First-principles data

Formula & Space group & Method & Result \\
\hline
Hf$_2$TaRu$_5$Si$_2$ & P4/mbm & r²SCAN & Im ε$_{inter}$ at ħω = 3 eV 25; Im ε$_{inter}$ at ħω = 5 eV 15 \\
V3Fe5 & Im-3m & r²SCAN & Im ε$_{inter}$ at ħω = 0.5 eV 38; Im ε$_{inter}$ at ħω = 0.75 eV 39; Im ε$_{inter}$ at ħω = 1 eV 33; Im ε$_{inter}$ at ħω = 1.25 eV 42; Im ε$_{inter}$ at ħω = 1.5 eV 32; Im ε$_{inter}$ at ħω = 2 eV 20 \\
Hf2ZrAlN & Cmcm & r²SCAN & Im ε$_{inter}$ at ħω = 0.5 eV 29; Im ε$_{inter}$ at ħω = 0.75 eV 28; Im ε$_{inter}$ at ħω = 1 eV 19; Im ε$_{inter}$ at ħω = 1.25 eV 14; Im ε$_{inter}$ at ħω = 1.5 eV 15; Im ε$_{inter}$ at ħω = 2 eV 18 \\
Sr$_3$Ag$_7$Al$_2$ & R$\bar{3}$m & r²SCAN & Im ε$_{inter}$ at ħω = 0.5 eV 172; Im ε$_{inter}$ at ħω = 0.75 eV 82; Im ε$_{inter}$ at ħω = 1 eV 36; Im ε$_{inter}$ at ħω = 1.25 eV 25; Im ε$_{inter}$ at ħω = 1.5 eV 18; Im ε$_{inter}$ at ħω = 2 eV 9.0 \\
La$_2$AlSb$_4$ & P$\bar{4}$m2 & r2SCAN+rVV10 & Im ε$_{inter}$ at ħω = 0.5 eV 25; Im ε$_{inter}$ at ħω = 0.75 eV 23; Im ε$_{inter}$ at ħω = 1 eV 13; Im ε$_{inter}$ at ħω = 1.25 eV 11; Im ε$_{inter}$ at ħω = 1.5 eV 8.7; Im ε$_{inter}$ at ħω = 2 eV 11 \\
Ba$_2$BiO$_4$ & I4/mmm & r²SCAN & Im ε$_{inter}$ at ħω = 3 eV 1.6; Im ε$_{inter}$ at ħω = 5 eV 3.7 \\
HfZr$_3$BN$_3$ & Pm$\bar{3}$m & r²SCAN & Im ε$_{inter}$ at ħω = 3 eV 6.0; Im ε$_{inter}$ at ħω = 5 eV 8.9 \\
Y3Ag4Zn2 & C2/m & r²SCAN & Im ε$_{inter}$ at ħω = 3 eV 6.2; Im ε$_{inter}$ at ħω = 5 eV 5.6 \\
Ca$_2$BN & C2/m & r2SCAN+rVV10 & Im ε$_{inter}$ at ħω = 0.5 eV 38; Im ε$_{inter}$ at ħω = 0.75 eV 16; Im ε$_{inter}$ at ħω = 1 eV 8.3; Im ε$_{inter}$ at ħω = 1.25 eV 11; Im ε$_{inter}$ at ħω = 1.5 eV 8.8; Im ε$_{inter}$ at ħω = 2 eV 6.5 \\
HfCo$_4$Pd & F$\bar{4}$3m & r²SCAN & Im ε$_{inter}$ at ħω = 3 eV 17; Im ε$_{inter}$ at ħω = 5 eV 9.4 \\
Au$_2$InSb & R$\bar{3}$m & r²SCAN & Im ε$_{inter}$ at ħω = 0.5 eV 91; Im ε$_{inter}$ at ħω = 0.75 eV 65; Im ε$_{inter}$ at ħω = 1 eV 43; Im ε$_{inter}$ at ħω = 1.25 eV 33; Im ε$_{inter}$ at ħω = 1.5 eV 24; Im ε$_{inter}$ at ħω = 2 eV 18 \\
NdNiO$_3$ & Pnma & r2SCAN+U & Im ε$_{inter}$ at ħω = 0.5 eV 4.4; Im ε$_{inter}$ at ħω = 0.75 eV 5.1; Im ε$_{inter}$ at ħω = 1 eV 7.8; Im ε$_{inter}$ at ħω = 1.25 eV 8.0; Im ε$_{inter}$ at ħω = 1.5 eV 5.8; Im ε$_{inter}$ at ħω = 2 eV 3.4 \\
La$_2$NiAu & P2$_1$/m & r²SCAN & Im ε$_{inter}$ at ħω = 0.5 eV 58; Im ε$_{inter}$ at ħω = 0.75 eV 37; Im ε$_{inter}$ at ħω = 1 eV 27; Im ε$_{inter}$ at ħω = 1.25 eV 22; Im ε$_{inter}$ at ħω = 1.5 eV 19; Im ε$_{inter}$ at ħω = 2 eV 17 \\
SrNiSi$_3$ & I4mm & r²SCAN & Im ε$_{inter}$ at ħω = 0.5 eV 60; Im ε$_{inter}$ at ħω = 0.75 eV 38; Im ε$_{inter}$ at ħω = 1 eV 37; Im ε$_{inter}$ at ħω = 1.25 eV 25; Im ε$_{inter}$ at ħω = 1.5 eV 14; Im ε$_{inter}$ at ħω = 2 eV 15 \\
Zr2Pd4ZnAl & P-3m1 & r²SCAN & Im ε$_{inter}$ at ħω = 3 eV 14; Im ε$_{inter}$ at ħω = 5 eV 8.5 \\
CrMnCoSi & F$\bar{4}$3m & r²SCAN & Im ε$_{inter}$ at ħω = 3 eV 22; Im ε$_{inter}$ at ħω = 5 eV 9.6 \\
Y$_2$Ir$_3$Al & R$\bar{3}$m & r²SCAN & Im ε$_{inter}$ at ħω = 3 eV 16; Im ε$_{inter}$ at ħω = 5 eV 7.5 \\
Nb4Au2CN & P-3m1 & r²SCAN & Im ε$_{inter}$ at ħω = 3 eV 18; Im ε$_{inter}$ at ħω = 5 eV 8.9 \\
Sc$_2$Ni$_3$Ga & P6$_3$/mmc & r²SCAN & Im ε$_{inter}$ at ħω = 3 eV 11; Im ε$_{inter}$ at ħω = 5 eV 6.4 \\
ZnGa5O8 & F-43m & r²SCAN & Im ε$_{inter}$ at ħω = 0.5 eV 0.00; Im ε$_{inter}$ at ħω = 0.75 eV 0.00; Im ε$_{inter}$ at ħω = 1 eV 3.5; Im ε$_{inter}$ at ħω = 1.25 eV 2.9; Im ε$_{inter}$ at ħω = 1.5 eV 2.4; Im ε$_{inter}$ at ħω = 2 eV 0.65 \\
Ca$_2$Pt$_4$Sn$_3$Sb & P$\bar{4}$m2 & r²SCAN & Im ε$_{inter}$ at ħω = 3 eV 6.1; Im ε$_{inter}$ at ħω = 5 eV 7.7 \\
Ca$_2$RhAg & P4/mmm & r²SCAN & Im ε$_{inter}$ at ħω = 0.5 eV 75; Im ε$_{inter}$ at ħω = 0.75 eV 68; Im ε$_{inter}$ at ħω = 1 eV 42; Im ε$_{inter}$ at ħω = 1.25 eV 29; Im ε$_{inter}$ at ħω = 1.5 eV 15; Im ε$_{inter}$ at ħω = 2 eV 9.7 \\
YNiRu$_2$C & P4/mmm & r²SCAN & Im ε$_{inter}$ at ħω = 0.5 eV 21; Im ε$_{inter}$ at ħω = 0.75 eV 18; Im ε$_{inter}$ at ħω = 1 eV 26; Im ε$_{inter}$ at ħω = 1.25 eV 26; Im ε$_{inter}$ at ħω = 1.5 eV 26; Im ε$_{inter}$ at ħω = 2 eV 21 \\
Hf$_2$ZrIr$_3$ & Cmmm & r²SCAN & Im ε$_{inter}$ at ħω = 0.5 eV 59; Im ε$_{inter}$ at ħω = 0.75 eV 46; Im ε$_{inter}$ at ħω = 1 eV 34; Im ε$_{inter}$ at ħω = 1.25 eV 23; Im ε$_{inter}$ at ħω = 1.5 eV 20; Im ε$_{inter}$ at ħω = 2 eV 15 \\
CaLaAg$_2$ & P4/mmm & r²SCAN & Im ε$_{inter}$ at ħω = 0.5 eV 59; Im ε$_{inter}$ at ħω = 0.75 eV 29; Im ε$_{inter}$ at ħω = 1 eV 18; Im ε$_{inter}$ at ħω = 1.25 eV 15; Im ε$_{inter}$ at ħω = 1.5 eV 8.6; Im ε$_{inter}$ at ħω = 2 eV 9.6 \\
BaIn$_6$Bi$_2$ & P4/mmm & r2SCAN+rVV10 & Im ε$_{inter}$ at ħω = 3 eV 12; Im ε$_{inter}$ at ħω = 5 eV 2.8 \\
Sc2MgBi & P4/mmm & r²SCAN & Im ε$_{inter}$ at ħω = 0.5 eV 2.3; Im ε$_{inter}$ at ħω = 0.75 eV 5.8; Im ε$_{inter}$ at ħω = 1 eV 18; Im ε$_{inter}$ at ħω = 1.25 eV 36; Im ε$_{inter}$ at ħω = 1.5 eV 36; Im ε$_{inter}$ at ħω = 2 eV 24 \\
NdPt$_3$B & P4mm & r²SCAN & Im ε$_{inter}$ at ħω = 3 eV 17; Im ε$_{inter}$ at ħω = 5 eV 6.9 \\
Zr$_2$CoRu & Fm$\bar{3}$m & r²SCAN & Im ε$_{inter}$ at ħω = 0.5 eV 39; Im ε$_{inter}$ at ħω = 0.75 eV 24; Im ε$_{inter}$ at ħω = 1 eV 25; Im ε$_{inter}$ at ħω = 1.25 eV 20; Im ε$_{inter}$ at ħω = 1.5 eV 17; Im ε$_{inter}$ at ħω = 2 eV 17 \\
La$_2$MgPd$_5$ & I4mm & r²SCAN & Im ε$_{inter}$ at ħω = 0.5 eV 49; Im ε$_{inter}$ at ħω = 0.75 eV 32; Im ε$_{inter}$ at ħω = 1 eV 33; Im ε$_{inter}$ at ħω = 1.25 eV 30; Im ε$_{inter}$ at ħω = 1.5 eV 24; Im ε$_{inter}$ at ħω = 2 eV 13 \\
BiSc$_4$N$_3$ & P6$_3$/mmc & r²SCAN & Im ε$_{inter}$ at ħω = 0.5 eV 42; Im ε$_{inter}$ at ħω = 0.75 eV 43; Im ε$_{inter}$ at ħω = 1 eV 34; Im ε$_{inter}$ at ħω = 1.25 eV 21; Im ε$_{inter}$ at ħω = 1.5 eV 14; Im ε$_{inter}$ at ħω = 2 eV 5.5 \\
CsEuF3 & Pm-3m & r²SCAN & Im ε$_{inter}$ at ħω = 0.5 eV 0.06; Im ε$_{inter}$ at ħω = 0.75 eV 0.06; Im ε$_{inter}$ at ħω = 1 eV 0.06; Im ε$_{inter}$ at ħω = 1.25 eV 0.09; Im ε$_{inter}$ at ħω = 1.5 eV 0.14; Im ε$_{inter}$ at ħω = 2 eV 1.5 \\